Calculated properties

PtTe (P4_2/mmc, No. 131) / r2SCAN+rVV10 / B/G ratio: 6.56 / longitudinal acoustic velocity: 3.41 km s⁻¹ / shear sound velocity: 1.21 km s⁻¹ / vm: 1.38 km s⁻¹ / Debye temperature (ΘD): 138 K / minimum lattice contribution to the thermal conductivity: 0.37 W m⁻¹ K⁻¹
CaY2Cu2Al7 (R-3m, No. 166) / r2SCAN meta-GGA (remark: metallic, and in good metals electrons carry most of the heat) / B/G ratio: 1.31 / longitudinal acoustic velocity: 6.64 km s⁻¹ / shear sound velocity: 4.08 km s⁻¹ / vm: 4.51 km s⁻¹ / Debye temperature (ΘD): 507 K / minimum lattice contribution to the thermal conductivity: 1.2 W m⁻¹ K⁻¹
Ba5Ga5Bi (P-6m2, No. 187) / r2SCAN meta-GGA (remark: metallic, and in good metals electrons carry most of the heat) / B/G ratio: 1.46 / longitudinal acoustic velocity: 3.19 km s⁻¹ / shear sound velocity: 1.91 km s⁻¹ / vm: 2.11 km s⁻¹ / Debye temperature (ΘD): 199 K / minimum lattice contribution to the thermal conductivity: 0.39 W m⁻¹ K⁻¹
TiCu6Al6 (Immm) / r2SCAN meta-GGA (remark: metallic, and in good metals electrons carry most of the heat) / B/G ratio: 1.60 / longitudinal acoustic velocity: 6.67 km s⁻¹ / shear sound velocity: 3.90 km s⁻¹ / vm: 4.32 km s⁻¹ / Debye temperature (ΘD): 540 K / minimum lattice contribution to the thermal conductivity: 1.4 W m⁻¹ K⁻¹
C10H10Br2Cu2N2 (P-1, No. 2) / r2SCAN+rVV10 / B/G ratio: 3.02 / longitudinal acoustic velocity: 3.13 km s⁻¹ / shear sound velocity: 1.50 km s⁻¹ / vm: 1.69 km s⁻¹ / Debye temperature (ΘD): 229 K / minimum lattice contribution to the thermal conductivity: 0.71 W m⁻¹ K⁻¹
Y4Ag2AuGa (R-3m, No. 166) / r2SCAN meta-GGA (remark: metallic, and in good metals electrons carry most of the heat) / B/G ratio: 2.58 / longitudinal acoustic velocity: 3.98 km s⁻¹ / shear sound velocity: 2.01 km s⁻¹ / vm: 2.26 km s⁻¹ / Debye temperature (ΘD): 235 K / minimum lattice contribution to the thermal conductivity: 0.55 W m⁻¹ K⁻¹
Sc5S2 (C2/c, No. 15) / r2SCAN meta-GGA (remark: metallic, and in good metals electrons carry most of the heat) / B/G ratio: 2.70 / longitudinal acoustic velocity: 5.80 km s⁻¹ / shear sound velocity: 2.89 km s⁻¹ / vm: 3.24 km s⁻¹ / Debye temperature (ΘD): 354 K / minimum lattice contribution to the thermal conductivity: 0.87 W m⁻¹ K⁻¹
PdF2-type magnesium fluoride / r2SCAN meta-GGA / B/G ratio: 1.83 / longitudinal acoustic velocity: 7.62 km s⁻¹ / shear sound velocity: 4.28 km s⁻¹ / vm: 4.77 km s⁻¹ / Debye temperature (ΘD): 658 K / minimum lattice contribution to the thermal conductivity: 1.9 W m⁻¹ K⁻¹; vs expt.: MgF2 (rutile, P42/mnm): longitudinal speed of sound 7.41 km/s (polycrystal, 298 K, ultrasonic pulse), transverse speed of sound 4.14 km/s (polycrystal); MgF2 (tetragonal, P42/mnm): Debye temperature 535 K (single crystal)
C2H4CdIN5 (P21/c) / r2SCAN+rVV10 / B/G ratio: 2.56 / longitudinal acoustic velocity: 2.99 km s⁻¹ / shear sound velocity: 1.52 km s⁻¹ / vm: 1.70 km s⁻¹ / Debye temperature (ΘD): 213 K / minimum lattice contribution to the thermal conductivity: 0.59 W m⁻¹ K⁻¹
Pd2SnSi (Pmn2_1, No. 31) / r2SCAN meta-GGA (remark: metallic, and in good metals electrons carry most of the heat) / B/G ratio: 2.59 / longitudinal acoustic velocity: 4.77 km s⁻¹ / shear sound velocity: 2.41 km s⁻¹ / vm: 2.70 km s⁻¹ / Debye temperature (ΘD): 313 K / minimum lattice contribution to the thermal conductivity: 0.81 W m⁻¹ K⁻¹
InCr(BF4)F2 (P1, No. 1) / r2SCAN+U / B/G ratio: 1.72 / longitudinal acoustic velocity: 2.84 km s⁻¹ / shear sound velocity: 1.63 km s⁻¹ / vm: 1.81 km s⁻¹ / Debye temperature (ΘD): 212 K / minimum lattice contribution to the thermal conductivity: 0.53 W m⁻¹ K⁻¹
FeNi3 (Cmmm, No. 65) / r2SCAN meta-GGA (remark: metallic, and in good metals electrons carry most of the heat) / B/G ratio: 2.17 / longitudinal acoustic velocity: 6.16 km s⁻¹ / shear sound velocity: 3.30 km s⁻¹ / vm: 3.68 km s⁻¹ / Debye temperature (ΘD): 495 K / minimum lattice contribution to the thermal conductivity: 1.4 W m⁻¹ K⁻¹; vs expt.: FeNi3 (phase not stated): Debye temperature 400 K (calorimetric, approximate value, specific heat)
Sc4MgAgZn2 (R-3m, No. 166) / r2SCAN meta-GGA (remark: metallic, and in good metals electrons carry most of the heat) / B/G ratio: 1.89 / longitudinal acoustic velocity: 5.22 km s⁻¹ / shear sound velocity: 2.91 km s⁻¹ / vm: 3.24 km s⁻¹ / Debye temperature (ΘD): 356 K / minimum lattice contribution to the thermal conductivity: 0.84 W m⁻¹ K⁻¹
Y7Cu2Te2 (Imm2, No. 44) / r2SCAN meta-GGA (remark: metallic, and in good metals electrons carry most of the heat) / B/G ratio: 1.87 / longitudinal acoustic velocity: 4.31 km s⁻¹ / shear sound velocity: 2.41 km s⁻¹ / vm: 2.68 km s⁻¹ / Debye temperature (ΘD): 265 K / minimum lattice contribution to the thermal conductivity: 0.56 W m⁻¹ K⁻¹
YMg10Ag2 (Fmmm, No. 69) / r2SCAN meta-GGA (remark: metallic, and in good metals electrons carry most of the heat) / B/G ratio: 1.66 / longitudinal acoustic velocity: 5.23 km s⁻¹ / shear sound velocity: 3.02 km s⁻¹ / vm: 3.36 km s⁻¹ / Debye temperature (ΘD): 356 K / minimum lattice contribution to the thermal conductivity: 0.80 W m⁻¹ K⁻¹
C8H2I3NO4Pb (P3_1, No. 144) / r2SCAN+rVV10 / B/G ratio: 2.17 / longitudinal acoustic velocity: 3.12 km s⁻¹ / shear sound velocity: 1.66 km s⁻¹ / vm: 1.86 km s⁻¹ / Debye temperature (ΘD): 220 K / minimum lattice contribution to the thermal conductivity: 0.56 W m⁻¹ K⁻¹